DFT results

the gas-phase ion-pair formation e⁻ + RuHCl3 → RuCl3⁺ + H⁻ + e⁻ | CCSD(T)//ωB97X-D3(BJ) (remark: not checked against measurements; some of this molecule's thresholds have a large triples correction; a ground state's spin is unsure) | 0 K thermochemical limit for the reaction 11.17 eV
e + SiH2ClI → Cl + SiH2I+ + 2e (dissociative ionization, gas phase) | B2GP-PLYP-D3(BJ)//ωB97X-D3(BJ) (remark: not checked against measurements) | 0 K thermochemical limit for the reaction 12.09 eV
the gas-phase dissociative ionization e⁻ + PH2Br → PH2 + Br⁺ + 2 e⁻ | PBE0-D3(BJ)//ωB97X-D3(BJ) (remark: not checked against measurements) | 0 K thermochemical limit for the reaction 14.49 eV
gas-phase dissociative ionization e⁻ + Hf(NMe2)3(NEtMe) → Hf(NMe2)3⁺ + NEtMe + 2 e⁻ | r2SCAN-D4//ωB97X-D3(BJ) (remark: not checked against measurements) | 0 K thermochemical limit for the reaction 9.09 eV
Fe(CO)4 + I⁺ + 2e⁻ channel in the electron ionization of gas-phase FeI(CO)4 | ωB97M-V//ωB97X-D3(BJ) (remark: not checked against measurements; includes a large, rough spin-orbit shift; a ground state's spin is unsure) | 0 K thermochemical limit for the reaction 12.50 eV
gas-phase dissociative electron attachment e⁻ + WO2Me2 → W(O)Me2 + O⁻ | B2GP-PLYP-D3(BJ)//ωB97X-D3(BJ) (remark: not checked against measurements; a ground state's spin is unsure) | 0 K thermochemical limit for the reaction 6.56 eV
neutral loss of AsH3 on electron ionization of gaseous ZrCl4(AsH3) (products: ZrCl4⁺ + AsH3 + 2 e⁻) | B2GP-PLYP-D3(BJ)//ωB97X-D3(BJ) (remark: not checked against measurements) | 0 K thermochemical limit for the reaction 11.73 eV
reaction Pt(PF3)4(g) + e⁻ → Pt(PF3)3⁺(g) + PF3⁻(g) + e⁻ | ωB97M-V//ωB97X-D3(BJ) (remark: not checked against measurements) | 0 K thermochemical limit for the reaction 10.02 eV